Computed values

Crystal  Space group  Theory  Result
orthorhombic Ba3RuO5  Immm  PBEsol  D_calc 6.744 g/cm³; nearest-neighbor distance averaged over all atoms 2.252 Å; unit-cell parameter a 3.835 Å; b-axis lattice constant 6.106 Å; lattice constant c 12.47 Å; average of the 6 shortest interatomic distances from the Ru site 2.011 Å
Pt2NbS6  C2/m  rVV10  D_calc 6.031 g/cm³; nearest-neighbor distance averaged over all atoms 2.443 Å; unit-cell parameter a 11.58 Å; b-axis lattice constant 3.572 Å; lattice constant c 9.969 Å; cell angle beta (conventional cell) 115.5 °
rhombohedral ordered HgS0.5Te0.5  R3m  r2SCAN  D_calc 7.575 g/cm³; nearest-neighbor distance averaged over all atoms 2.656 Å; unit-cell parameter a 4.422 Å; lattice constant c 65.33 Å; average of the 4 shortest interatomic distances from the Hg site 2.718 Å
hexagonal CaFe5  P6/mmm  r2SCAN  D_calc 5.744 g/cm³; nearest-neighbor distance averaged over all atoms 2.558 Å; unit-cell parameter a 5.227 Å; lattice constant c 3.901 Å; average distance from the Fe site to its first coordination shell 2.515 Å
rhombohedral La4Sn3  R-3  r2SCAN  D_calc 6.328 g/cm³; nearest-neighbor distance averaged over all atoms 3.247 Å; unit-cell parameter a 14.05 Å; lattice constant c 8.398 Å; average of the 14 shortest interatomic distances from the Sn site 3.911 Å
trigonal Al3NP2  P3m1  r2SCAN  D_calc 2.578 g/cm³; nearest-neighbor distance averaged over all atoms 2.129 Å; unit-cell parameter a 3.609 Å; lattice constant c 8.959 Å
rhombohedral Mg2ScN  R-3m  r2SCAN  D_calc 2.541 g/cm³; nearest-neighbor distance averaged over all atoms 2.394 Å; unit-cell parameter a 3.206 Å; lattice constant c 23.69 Å; average of the 12 shortest interatomic distances from the Sc site 3.327 Å
tetragonal PdNi2In  P4/mmm  PBEsol  D_calc 10.32 g/cm³; nearest-neighbor distance averaged over all atoms 2.668 Å; unit-cell parameter a 3.828 Å; lattice constant c 3.717 Å; average of the 12 shortest interatomic distances from the In site 2.681 Å
trigonal Cd2HgSSe2  P-3m1  r2SCAN  D_calc 7.594 g/cm³; nearest-neighbor distance averaged over all atoms 2.804 Å; unit-cell parameter a 3.979 Å; lattice constant c 9.813 Å; average of the 6 shortest interatomic distances from the Hg site 2.868 Å
orthorhombic Ga2AlAs3  C222  r2SCAN  D_calc 4.745 g/cm³; nearest-neighbor distance averaged over all atoms 2.455 Å; unit-cell parameter a 5.674 Å; b-axis lattice constant 17.02 Å; lattice constant c 5.670 Å; average of the 4 shortest interatomic distances from the As site 2.456 Å
orthorhombic NpBi2  Cmce  PBEsol  D_calc 12.66 g/cm³; nearest-neighbor distance averaged over all atoms 3.157 Å; unit-cell parameter a 6.340 Å; b-axis lattice constant 6.314 Å; lattice constant c 17.16 Å; average distance from the Bi site to its first coordination shell 3.357 Å
triclinic C24H12Cl6  P-1  rVV10  D_calc 1.611 g/cm³; nearest-neighbor distance averaged over all atoms 1.282 Å; unit-cell parameter a 10.09 Å; b-axis lattice constant 10.47 Å; lattice constant c 10.91 Å; average distance from the Cl site to its first coordination shell 1.822 Å